| Crystal | Space group | System | Theory | Remark | Result |
|---|---|---|---|---|---|
| the aqueous cleavage of the Si-Si bond of SiH(OH)-Si on an edge of a ten-atom cage cut from silicon and capped with H, as on a (100) face (a cluster model of silicon) by water (helped by NH3) | - | 3 further explicit waters, etchant at 1 mol/L, direct path with no adduct | ωB97M-V/SMD//B3LYP-D4 | this method missed its lab check | gas-phase electronic part of the Gibbs energy barrier at 25 °C -11.7 kJ/mol; continuum solvation part of the Gibbs energy barrier at 25 °C 0.3 kJ/mol; zero-point part of the Gibbs energy barrier at 25 °C 2.0 kJ/mol; thermal enthalpy part of the Gibbs energy barrier at 25 °C -0.6 kJ/mol; entropic (-TΔS) part of the Gibbs energy barrier at 25 °C 57.3 kJ/mol |
| silyl-transfer reaction VOCl3 + SiHCl3 → VO(SiCl3)Cl2 + HCl in the gas phase | - | - | transition-state theory with Eckart tunneling on ωB97M-V//ωB97X-D3(BJ) | not checked against measurements | log10 of the reaction probability per collision (100 °C, high-pressure limit) -29.2; log10 of the reaction probability per collision (200 °C, high-pressure limit) -24.2; log10 of the reaction probability per collision (300 °C, high-pressure limit) -20.8; log10 of the reaction probability per collision (400 °C, high-pressure limit) -18.5 |
| amorphous Ga-Zn oxide (Ga:Zn = 1:5) | - | Ga atom (bonded to 4 O; 2.98 Å from the defect) (the higher in coupling of 2 such) at interstitial H (charge -1; as H on metal; nearest metals Zn at 1.6 Å, Zn at 1.7 Å, Zn at 2.7 Å, Zn at 2.9 Å and Zn at 3.0 Å) | LAK on r²SCAN geometries | such values missed their lab check; a learned potential made the glass; usually not the lowest form at this charge; includes a lasting rearrangement of the glass | quadrupole coupling C_Q of ⁷¹Ga 11.4 MHz |
| amorphous In2O3 | - | O atom (bonded to 3 In; 2.70 Å from the defect) at interstitial H (charge -1; as H on metal; nearest metals In at 1.9 Å, In at 2.8 Å, In at 2.8 Å, In at 3.1 Å and In at 3.5 Å) | r2SCAN | not checked against measurements; a learned potential made the glass; usually not the lowest form at this charge; without the cell's charged background, about 0.2 eV higher per unit of positive charge; with the core hole its sign may differ | initial-state O 1s binding-energy shift (relative to its element's mean in the defect-free film) -0.11 eV; initial-state O 1s binding-energy shift (relative to the same atom without the defect) -0.08 eV |
| AlH(CH3) adsorbed on the mixed aluminum/scandium-terminated (111) face of Al3Sc already covered with 5.2 iodine atoms per square nanometer | - | surface cell area 1.16 nm² | RPBE//rev-vdW-DF2 | the same calculation in rev-vdW-DF2 missed its lab check on clean surfaces | formation energy (against Al(s) and CH4(g)) 0.56 eV |
| the gas-phase ion-pair formation e⁻ + InMe2(iPr-amd) → InMe(iPr-amd)⁺ + CH3⁻ + e⁻ | - | iPr-amd: N,N'-diisopropylacetamidinato | r²SCAN-D4//ωB97X-D3(BJ) | not checked against measurements | thermochemical threshold energy at 0 K 8.01 eV |
| amorphous gallium-zinc oxide (1:1 Ga:Zn) | - | Ga atom (bonded to 4 O; 3.57 Å from the defect) at interstitial H (charge -1; as H on metal; nearest metals Ga at 1.5 Å, Zn at 2.8 Å, Zn at 2.9 Å, Ga at 3.1 Å and Ga at 3.2 Å) | r2SCAN | not checked against measurements; a learned potential made the glass; usually not the lowest form at this charge; without the cell's charged background, about 0.2 eV higher per unit of positive charge; with the core hole its sign may differ | initial-state Ga 1s binding-energy shift (relative to its element's mean in the defect-free film) -0.22 eV; initial-state Ga 1s binding-energy shift (relative to the same atom without the defect) -0.04 eV |
| amorphous gallium-zinc oxide (5:1 Ga:Zn) | - | Ga atom (with a share of the trapped electrons; neighbours O at 1.92, 1.92, 1.93 and 2.33 Å; nearest metal Ga at 2.41 Å; 1.76 Å from the defect) at an O vacancy (charge 0; the missing O was bonded to 3 Ga and 1 Zn; nearest metals Ga at 1.4 Å, Ga at 1.8 Å, Zn at 2.6 Å, Ga at 2.8 Å and Ga at 3.5 Å) | r2SCAN | not checked against measurements; a learned potential made the glass; includes a lasting rearrangement of the glass; with the core hole its sign may differ | initial-state Ga 1s binding-energy shift (relative to its element's mean in the defect-free film) -0.22 eV; initial-state Ga 1s binding-energy shift (relative to the same atom without the defect) -0.31 eV |
| reaction Ti(CH3)Cl3* → Ti(CH3)Cl2* + Cl* on Al-terminated γ-TiAl(110) precovered with 8.8 Cl per nm² | - | surface cell area 1.37 nm² | r²SCAN+rVV10//rev-vdW-DF2 | the same calculation in rev-vdW-DF2 missed its lab check on clean surfaces' barriers; the surface itself rearranges; the layer rearranges into a lower form than its reference; an adsorbed state may be short-lived; counts from the reactant's rearranged layer; the top may be too high, as its layer is in a higher form than the reactant's; the search may have missed a lower arrangement of the layer; may include a further rebuilding of the surface; the layer is metastable; only an estimate, as no saddle converged; the slab's lower magnetic state isn't used | activation barrier from the adsorbed reactant 2.68 eV |
| monoclinic ZrO2 | P2_1/c | Cl_{O}-La_{Zr} pair, charge +1, spin 1/2, on the O site with 3 Zr at a mean 2.09 Å, about C1 symmetry, nucleus: Zr with 6 O at 2.03 to 2.32 Å and 1 Cl at 2.49 Å, 2.32 Å from the atom with the most spin | DD-PBE0 on HSE06 geometries | this charge is never the stable one; the isotropic part is numerically unsure by about 3 MHz; the isotropic part lacks core polarization | isotropic ⁹¹Zr hyperfine coupling a 6.94 MHz |
| isolated gold atom adsorbed on pristine monoclinic HfO2(-111) | - | - | transition-state theory on PBEsol with r²SCAN+rVV10's prefactor | the same calculation in r2SCAN+rVV10 missed its lab check on barriers | rate per path of hopping in the easiest direction (25 °C) 3.5e+06 s⁻¹; rate per path of hopping in the easiest direction (100 °C) 5e+07 s⁻¹; rate per path of hopping in the easiest direction (250 °C) 1e+09 s⁻¹; rate per path of hopping in the easiest direction (400 °C) 5.6e+09 s⁻¹ |
| dissociation of adsorbed HCOOH into adsorbed COOH and H on F-precovered Ru(0001) (11.8 F atoms per nm²) | - | surface cell area 1.02 nm² | RPBE//rev-vdW-DF2 | - | activation barrier from the adsorbed reactant 1.94 eV; reverse activation barrier from the separately adsorbed products 0.63 eV; energy of the transition state less that on the clean surface, both relative to the gas 1.09 eV |
| CHCCHCHO* → CHCHCCH* + O* on Pt(111) | - | - | optB88-vdW//rev-vdW-DF2 | the same calculation in rev-vdW-DF2 missed its lab check | activation barrier from the adsorbed reactant 1.60 eV |
| AbA CaC AbA CaC AbA-stacked 5-layer MoSe2 | - | stacking order: bottom → top, anions: uppercase | rev-vdW-DF2 | not checked against measurements; sensitive to the choice of valence shells | interlayer binding energy (per interface) 22.59 meV/Å² |
| Pb2ZrTiO6 | R3m | Ag on Zr's site | r2SCAN | - | distance from the Ag atom to its nearest neighbour, O (charge -2) 2.12 Å; displacement of the Ag atom from the lattice site (charge -2) 0.13 Å; distance from the Ag atom to its nearest neighbour, O (charge -3) 2.13 Å; displacement of the Ag atom from the lattice site (charge -3) 0.46 Å |
| rearranged form of bare C54-TiSi2(001), after adsorbing 11.5 Br per nm² | - | removal of one surface atom as SiBr4(g), 1.57 nm² surface cell | rev-vdW-DF2//r²SCAN+rVV10 | not checked against measurements; a rebuilt layer, which a real surface needn't reach; an upper bound | removal energy (at the easiest site found, with any ligands taken from the surface) 1.23 eV |
| α-cristobalite SiO2(101) with 4.9 single Si-OH groups per nm² | - | reaction O-WCl4* + BEt3 → O-WEtCl3* + BEt2Cl (ligand swap with a co-reactant; following O-H* + WCl5 → O-WCl4* + HCl; the grafted W is bonded to one O and one OH of the surface), 1.63 nm² surface cell | transition-state theory on HSE06-D3(BJ)//r²SCAN+rVV10 | not checked against measurements; the reference surface relaxed to a lower form | log10 of the rate constant of crossing the barrier in s⁻¹ (from the adsorbed state, 100 °C) -1.4; log10 of the rate constant of crossing the barrier in s⁻¹ (from the adsorbed state, 200 °C) 1.5; log10 of the rate constant of crossing the barrier in s⁻¹ (from the adsorbed state, 300 °C) 3.4; log10 of the rate constant of crossing the barrier in s⁻¹ (from the adsorbed state, 400 °C) 4.7 |
| amorphous indium-zinc oxide (1:3 In:Zn) | - | 13 non-hydroxyl O atoms (those within 4 Å of the defect) at interstitial H (charge +1; as a hydroxyl; nearest metals Zn at 2.2 Å, Zn at 2.3 Å, Zn at 2.5 Å, Zn at 2.7 Å and Zn at 2.7 Å) | r2SCAN | not checked against measurements; a learned potential made the glass; without the cell's charged background, about 0.2 eV higher per unit of positive charge | mean initial-state O 1s binding-energy shift (relative to the same atoms without the defect) 0.06 eV |
| β-Ga2O3 (C2/m) with Mn on 8.33% of the Ga sites (3.2×10²¹ cm⁻³) | - | periodic array of neutral dopants, site beside 6 O, at the undoped r2SCAN lattice, site symmetry m, no spin-orbit coupling | LAK on r²SCAN geometries | not checked against measurements; another form is close in energy, and other methods may prefer it | mean energy of the minority-spin Mn d level in the conduction band (above the valence band edge) 4.95 eV; bottom of the minority-spin Mn d level in the conduction band (above the valence band edge) 4.37 eV; top of the minority-spin Mn d level in the conduction band (above the valence band edge) 6.34 eV; filling of the minority-spin Mn d level in the conduction band 0.0 %; share on Mn of the minority-spin Mn d level in the conduction band 81 % |
| amorphous Ga-Zn oxide (Ga:Zn = 2:1) | - | O atom (bonded to 2 Ga and 1 Zn at 1.83 to 2.01 Å), defect-free, quenched sample 5 | LAK on r²SCAN geometries | such values missed their lab check; a learned potential made the glass | quadrupole coupling C_Q of ¹⁷O 4.79 MHz |
| SiClCH2CHCH2* dissociation into CH2CHCH2* and SiCl* on the Co/Si-terminated CoSi2(110) surface | - | - | rev-vdW-DF2 | - | C-Si distance in the transition state (breaking bond) 2.33 Å; magnitude of the transition state's imaginary frequency (rigid slab) 124 cm-1; net Bader charge on the adsorbate in the transition state -1.17 e; zero-point correction to the forward barrier -0.05 eV |
| 4H-SiC | P6_3mc | Zn_{Si}, Si_h site, net magnetic moment 3 μB when the charge is +1 and 2 μB when it is 0 | DD-r²SCAN | the spin is unsure; such values missed their lab check | vertical emission energy if radiative (electron capture at charge +1) 2.80 eV; vertical photoionization energy (electron release from charge 0) 3.45 eV; vertical photoionization energy (hole release from charge +1) 0.70 eV |
| Mo3Al | Pm-3n | Cr3Si-type structure, in tension along [110], other stresses relaxed | r2SCAN | - | lowest phonon frequency (over a small supercell's wavevectors without the translations, negative if imaginary, at 17.5% tensile strain) 2.21 THz |
| Si(100)-(2×1), with one H on each dimer atom | - | surface Si atom (bonded to H and 3 Si, and to Ni of the adsorbate; 0.2 Å below the adsorbate-free surface's top heavy atom) beside the adsorbed product of the step Si-H* + Ni(iPr-amd)2 → Si-Ni(iPr-amd)* + HiPr-amd (iPr-amd = N,N'-diisopropylacetamidinato), coverage 0.85 per nm² | r²SCAN on r²SCAN+rVV10 geometries | the product may have lower forms | Bader charge of Si (ground state) 0.29 e; Bader charge of Si (with the core hole, counting its charge) -0.90 e |